Computed values

Calculations on the aqueous equilibrium HS⁻ ⇌ S²⁻ + H⁺ (ligand, in any protonation state: sulfide) with LC-ωPBE-D3(BJ)/SMD//B3LYP-D4 with no outer waters and a literature proton hydration energy (remark: the same calculation in ωB97M-V/SMD missed its lab check; the method's mean absolute error on like measurements is 3.8 log units) yield a pKa at 25 °C of 45.0.

With CCSD(T)//PBE0-D3(BJ), we obtain for the gas-phase reaction Ti(NMe2)3 → Ti(NMe2)2 + NMe2 (remark: not checked against measurements) a bond dissociation enthalpy at 298 K of 368.3 kJ/mol.

Calculations on ZrO2 (polar orthorhombic Pca2₁) doped with Ba on 3.12% of the cation sublattice and charge-balanced by vacancies on 1.56% of O sites ((111) film at +1% biaxial strain, one quasi-random Zr31BaO63 cell) with r²SCAN (remark: not checked against measurements) yield a lattice constant a of 5.331 Å, a lattice constant b of 5.095 Å and a lattice constant c of 5.139 Å.

Calculations on the aqueous half-reaction [Co(C2H8N2)(H2O)4]³⁺ + e⁻ ⇌ [Co(C2H8N2)(H2O)4]²⁺ (ligand, in any protonation state: ethylenediamine) with PBE0-D3(BJ)/SMD//B3LYP-D4 with no outer waters and a literature proton hydration energy (remark: the same calculation in ωB97M-V/SMD missed its lab check; the method's mean absolute error on like measurements is 0.38 V) yield a standard reduction potential vs SHE of 1.90 V.

Calculations on a lone Rh adatom on an W-doped Rh(111) surface (1/4 of top-layer sites substituted) with transition-state theory on PBEsol (remark: not checked against measurements; the added element's arrangement is assumed) yield a rate per path of hopping in the easiest direction (25 °C) of 3.3e-05 s⁻¹, a rate per path of hopping in the easiest direction (100 °C) of 0.082 s⁻¹, a rate per path of hopping in the easiest direction (250 °C) of 600 s⁻¹ and a rate per path of hopping in the easiest direction (400 °C) of 83000 s⁻¹.

Calculations on gaseous Ru(CO)(PMe3) (name: carbonyl(trimethylphosphine)ruthenium) with r2SCAN-D4//ωB97X-D3(BJ) (remark: not checked against measurements) yield an anion vertical detachment energy of 0.99 eV.

With r2SCAN+rVV10, we obtain for wurtzite GaN with Ca on 16.7% of the cation sites and Ta on 8.33% of the cation sites (stress-free, one quasi-random Ga36Ca8Ta4N48 cell, uniform polarization reversal through the layered hexagonal structure) (remark: this method missed its lab check; real films switch at far lower fields) an intrinsic coercive field from the path's steepest slope (forward) of 33.6 MV/cm and an intrinsic coercive field from the path's steepest slope (backward) of 30.9 MV/cm.

Calculations on Al vacancy diffusion along the Σ3(112)[1-10] symmetric tilt grain boundary in CsCl-type RuAl with PBEsol (remark: not checked against measurements; not relaxed in its magnetic state) yield a segregation energy from the same defect in bulk RuAl (negative if bound) of -1.21 eV.

Calculations on the reaction P=O + NH3 → P(NH2)-OH of one molecule with one P=O bond in BPSG with an atomic ratio B:P:Si = 3:2:14 (modeled as Si28B6P4O75) (at one 1.45 Å bond picked as typical, with the attacked P bonded to O at 1.45, O at 1.56, O at 1.57 and O at 1.58 Å, and the double bond's O to 1 P) with r2SCAN on r2SCAN+rVV10 geometries (remark: not checked against measurements; the glass is a bond-switching model) yield an energy of the molecule beside the bond before it reacts (relative to the free gas and the empty glass) of -0.19 eV.

Calculations on a C atom (bonded to 2 H, O and C; C-O 1.41 Å, C-C 1.51 Å; one of 3 alike) of intact adsorbed Si(OEt)4 on bare amorphous InGaZnO4 (coverage 0.86 per nm²) with r2SCAN ΔSCF on r2SCAN+rVV10 geometries (remark: not checked against measurements; one small patch, and a learned potential made the glass; at best metastable, as a reacted form is lower) yield a core-level C 1s binding-energy shift (relative to C bonded to 2 H, O and C in gaseous Si(OEt)4) of -0.03 eV, an initial-state part of the C 1s shift (relative to C bonded to 2 H, O and C in gaseous Si(OEt)4) of 0.95 eV and a final-state (screening) part of the C 1s shift (relative to C bonded to 2 H, O and C in gaseous Si(OEt)4) of -0.98 eV.

With ωB97M-V/SMD//B3LYP-D4, we obtain for the second transition state in the aqueous cleavage of the Si-O bond of Si(OH)2F-OSi(OH)3 (a cluster model of SiO2) by water (helped by HF) (3 further explicit waters, etchant at 1 mol/L, associative path; at this point: Si-O breaks and 3 H transfers) a Si-O Wiberg bond order (bond to the leaving group) of 0.39, an intrinsic atomic orbital charge on the central Si of 1.93 e and an intrinsic atomic orbital charge on the leaving O of -0.91 e.

With ωB97M(2)//PBE0-D3(BJ), we obtain for the gas-phase reaction Mo((CH3)3CN)2Cl2 → Mo((CH3)3CN)2Cl + Cl (remark: not checked against measurements) a reaction enthalpy at 298 K of 415.1 kJ/mol.

Calculations on one Cr atom on free-standing monolayer 1H-MoS2 with Nb in place of one Mo (where it lands, in a periodic sheet of 81 atoms) with HSE06+rVV10 on r2SCAN+rVV10 geometries yield a highest filled level relative to the vacuum (on the atom's side) of -5.73 eV and a lowest empty level relative to the vacuum (on the atom's side) of -3.83 eV.

Calculations on gaseous RhCp(CO) with ωB97M-V//ωB97X-D3(BJ) yield an energy of the triplet relative to the singlet of 2.1 kJ/mol.

Calculations on an O atom (bonded to 1 In, 1 Ga and 2 Zn; to 1 In and 2 Zn without the defect; 2.62 Å from the defect) at an O vacancy holding two H (charge 0; as two H on metals; the missing O was bonded to 2 In and 2 Zn; nearest metals In at 2.2 Å, In at 2.2 Å, Zn at 2.6 Å, Zn at 3.1 Å and In at 3.7 Å) in amorphous In-Ga-Zn oxide (In:Ga:Zn = 2:1:2) with LAK on r2SCAN geometries (remark: such values missed their lab check; a learned potential made the glass; the sign means little, as η is near 1) yield a quadrupole coupling C_Q of ¹⁷O of -1.46 MHz.

Calculations on the reaction HfCp2Me2 → Hf(C5H5)2Me* + Me* (HfCp2Me2 = bis(cyclopentadienyl)dimethylhafnium) on a-Al2O3 slab with 7.2 surface OH per nm² (1.11 nm² cell) with rev-vdW-DF2//r2SCAN+rVV10 (remark: not checked against measurements; one patch of a glass that a learned potential made; other bonds change too; the slab has a lower form) yield a reaction energy (from the separated reactants to the adsorbed products, with the surface annealed) of -1.29 eV.

Calculations on the reaction O-H* + SiMe2(NMe2)2 → O-SiMe2(NMe2)* + HNMe2 (SiMe2(NMe2)2 = bis(dimethylamino)dimethylsilane) on a-TiO2 slab with 4.1 surface OH per nm² (1.46 nm² cell, gas at 10 Pa) with transition-state theory on optB88-vdW//r2SCAN+rVV10 (remark: not checked against measurements; one patch of a glass that a learned potential made) yield a Arrhenius activation energy of desorption of the gaseous product (250 °C) of 0.65 eV and a log10 of the rate constant of desorption of the gaseous product in s⁻¹ (250 °C) of 9.6.

Calculations on an oxygen interstitial (O_{i}) in β-trisilicon tetranitride (space group #176) (in its lowest form at each charge) with HSE06 (remark: the supercell may bias an open shell's anisotropy; a charge isn't stable at this strain; not checked against measurements) yield a change in formation energy at a hydrostatic volume change of -1.5% (charge +1, Fermi level at the valence band top) of 252 meV, a change in formation energy at -2% biaxial strain in the (001) plane (charge +1, Fermi level at the valence band top) of 728 meV and a change in formation energy at -1% strain under uniaxial stress along [100] in the most favourable orientation (charge +1, Fermi level at the valence band top) of 48 meV.

Calculations on the aqueous cleavage of the Si-O bond of Si(OH)3-OH by water (helped by H3PO4) (3 further explicit waters, etchant at 1 mol/L, an alternative to the lowest path found, associative path) with ωB97M-V/C-PCM//B3LYP-D4 (remark: this method missed its lab check) yield a Gibbs energy barrier at 25 °C (largest rise from the reactants or any minimum reached first) of 94.2 kJ/mol.

With PBEsol (partly with r2SCAN force constants) + T-matrix and Boltzmann transport, we obtain for interstitial B in zinc-blende GeSi (space group F-43m) (ordered model, charge +1, no free-carrier scattering) (remark: the same calculation in r2SCAN missed its lab check on dopants that give free carriers; from a small supercell, whose images affect the defect strongly; the real, disordered material conducts heat much less well) a lattice thermal conductivity at 300 K (1e17 defects/cm³) of 109 W/(m K), a lattice thermal conductivity at 300 K (1e18 defects/cm³) of 108 W/(m K), a lattice thermal conductivity at 300 K (1e19 defects/cm³) of 99.9 W/(m K), a lattice thermal conductivity at 300 K (1e20 defects/cm³) of 70.4 W/(m K) and a lattice thermal conductivity at 300 K (1e21 defects/cm³) of 35.6 W/(m K).

Calculations on a freestanding (001)-oriented Hf0.5Zr0.5O2 thin film 8 cation layers thick, cut from the ferroelectric orthorhombic Pca2_1 phase (polar axis c, Hf and Zr in alternate planes, with 2 H2O taken up on each face per 26 Å² cell, faces named by its polarization as cut) with PBEsol on r2SCAN+rVV10 geometries (remark: not checked against measurements; the film left that phase as it relaxed, and what it became depends on the search; sensitive to the arrangement of H) yield a vacuum level at the polarization's positive face minus that at its negative face of 0.00 eV.

With r²SCAN, we obtain for interstitial Al in amorphous Na2Si2O5 (charge 0, mean over cells' lowest sites) (remark: this method missed its lab check; a learned potential made the glass; charge or spin leaves the guest in some cells) a distance from Al to its nearest atom of 1.75 Å.

Calculations on interstitial O in monoclinic ZrO2 (space group P21/c) (charge +1, spin 1/2, about C1 symmetry, nucleus: Zr with 8 O at 2.05 to 2.79 Å, 2.79 Å from the atom with the most spin) with r2SCAN on HSE06 geometries (remark: this charge is never the stable one; the isotropic part lacks core polarization; in a test radical the isotropic part was over 25% off the all-electron value) yield an axial ⁹¹Zr hyperfine coupling b (A∥ = a + 2b) of -2.33 MHz.

Calculations on Cl substituting for Co at the coincidence interface of B20 CoSi(001) with Ta-terminated WC-type TaN(0001) (one solute atom per 1.54 nm², matched at 8:21 surface cells, rotated by 0°, TaN strained by -0.5% and -1.5%) with r²SCAN (remark: not checked against measurements; an idealized interface, with no sites tried inside the TaN; the host has moments that may be an artifact; the interface was relaxed in a higher electronic state; the conductor would break within itself first) yield a free-surface segregation energy from a substitutional site in bulk CoSi (negative if bound) (solute on the CoSi fracture surface) of -7.96 eV.